Calculated properties

Mn3Sb2 (P42/nmc) by r²SCAN → net moment 0.00 μB per atom
monoclinic RbTa(PO4)2 (#15) by r²SCAN → net moment 0.00 μB per atom
rhombohedral Zr3Nb6Ge2C7 (#166) by r²SCAN → net moment 0.00 μB per atom
tetragonal KFe2As2 (#139) by r²SCAN → net moment 0.00 μB per atom
orthorhombic KCuZrS3 (#63) by r²SCAN → net moment 0.00 μB per atom
Ca2PBr (R-3m) by r2SCAN+rVV10 → net moment 0.00 μB per atom
trigonal KLaCd2O4 (#164) by r²SCAN → net moment 0.00 μB per atom
trigonal SrLuMoH7 (#156) by r²SCAN → net moment 0.00 μB per atom
cubic LiSr2IrH6 (#225) by r²SCAN → net moment 0.00 μB per atom
hexagonal Ni2SbTe (#187) by r2SCAN+rVV10 → net moment 0.00 μB per atom
monoclinic RbZnSb2 (#14) by r²SCAN → net moment 0.00 μB per atom
orthorhombic Li2GeBr4 (#42) by r²SCAN → net moment 0.00 μB per atom
Cs2ZrO3 (Cmcm) by r²SCAN → net moment 0.00 μB per atom
trigonal Zr2TaC3 (#164) by r²SCAN → net moment 0.00 μB per atom
cubic Rb4AgAu3 (#229) by r2SCAN+rVV10 → net moment 0.00 μB per atom
cubic Na3TaSe4 (#217) by r²SCAN → net moment 0.00 μB per atom
hexagonal LiScB2C2 (#187) by r²SCAN → net moment 0.00 μB per atom
orthorhombic V2MoO8 (#59) by r²SCAN → net moment 0.00 μB per atom
orthorhombic CsHgSbSe3 (#63) by r2SCAN+rVV10 → net moment 0.00 μB per atom
orthorhombic CaZnSi2 (#63) by r2SCAN+rVV10 → net moment 0.00 μB per atom
rhombohedral Sr3Cu3ZnH (#160) by r²SCAN → net moment 0.07 μB per atom
cubic La4NiTl12 (#229) by r²SCAN → net moment 0.00 μB per atom
orthorhombic K2PdTe (#63) by r2SCAN+rVV10 → net moment 0.00 μB per atom
rhombohedral CuZnTeI (#160) by GGA-PBE → net moment 0.00 μB per atom